According to DFT (r2SCAN), the (011) surface of MnP-type NiSi in Pnma (remark: on (011), S next to Si, H to Ni and Si) has an energy of H2S's fragments side by side in r2SCAN of -1.22 eV.

At the DFT (r2SCAN) level, a (001)-oriented surface of orthorhombic Mn3Pd5CuPb in Pmm2 (remark: on the second side of (001), next to Pd) shows an energy of H2S's fragments side by side in r2SCAN of -1.29 eV.

At the DFT (r2SCAN) level, a (0001)-oriented surface of rhombohedral Li2Pt3As in R-3m (remark: on (0001), S next to Li and Pt, H to Pt) shows an energy of H2S's fragments side by side in r2SCAN of -0.82 eV.